When a Ga atom (bonded to 4 O; 2.97 Å from the defect) at interstitial H (charge -1; as H on metal; nearest metals Ga at 1.6 Å, Ga at 2.3 Å, In at 2.5 Å, Ga at 3.0 Å and Ga at 3.2 Å) in amorphous InGaZnO4 cooled from the melt at 270 K/ps is calculated with r2SCAN (remark: not checked against measurements; a learned potential made the glass; usually not the lowest form at this charge; without the cell's charged background, about 0.2 eV higher per unit of positive charge; with the core hole its sign may differ), the Ga 1s BE shift (initial state only) vs. mean Ga BE of the defect-free film is 0.74 eV and the Ga 1s BE shift (initial state only, same atom, defective minus pristine) is 0.08 eV.

When a Ga atom (bonded to 5 O; 3.10 Å from the defect) at an O vacancy (charge 0; the missing O was bonded to 2 Ga and 1 Zn; nearest metals Zn at 1.6 Å, Ga at 1.6 Å, Ga at 1.6 Å, Ga at 3.1 Å and Ga at 3.3 Å) in amorphous multicomponent oxide with In, Ga and Zn cations in a mole ratio of 1:2:1 is calculated with r2SCAN (remark: not checked against measurements; a learned potential made the glass; with the core hole its sign may differ), the Ga 1s BE shift (initial state only) vs. mean Ga BE of the defect-free film is 0.16 eV and the Ga 1s BE shift (initial state only, same atom, defective minus pristine) is -0.02 eV.

We ran r2SCAN on a Ga atom (bonded to 4 O; 3.27 Å from the defect) at an O vacancy holding one H (charge +1; as H on metal; the missing O was bonded to 1 Ga and 2 Zn; nearest metals Ga at 1.8 Å, Zn at 1.9 Å, Zn at 2.3 Å, Zn at 2.6 Å and Ga at 3.3 Å) in amorphous multicomponent oxide with In, Ga and Zn cations in a mole ratio of 1:3:6 (remark: not checked against measurements; a learned potential made the glass; without the cell's charged background, about 0.2 eV higher per unit of positive charge; with the core hole its sign may differ) and found that its Ga 1s BE shift (initial state only) vs. mean Ga BE of the defect-free film is -0.02 eV and its Ga 1s BE shift (initial state only, same atom, defective minus pristine) is 0.00 eV.

When a Ga atom (bonded to 4 O; 3.62 Å from the defect) at an O vacancy holding one H (charge -1; as H on metal; the missing O was bonded to 1 In and 2 Ga; nearest metals Ga at 1.9 Å, In at 2.0 Å, Ga at 2.4 Å, Ga at 3.4 Å and Ga at 3.6 Å) in amorphous In-Ga oxide (In:Ga = 1:5) is calculated with r2SCAN (remark: not checked against measurements; a learned potential made the glass; metals trap two of the electrons, and in HSE06 such forms are almost never as stable as charge +1; without the cell's charged background, about 0.2 eV higher per unit of positive charge; with the core hole its sign may differ), the Ga 1s BE shift (initial state only) vs. mean Ga BE of the defect-free film is 0.14 eV and the Ga 1s BE shift (initial state only, same atom, defective minus pristine) is -0.07 eV.